First-principles data

Q: What does DFT-PBEsol give for the (010) surface of Al6P2As3Sb (Cm) (6.1 Å film)?
A: The ionization potential is 5.34 eV.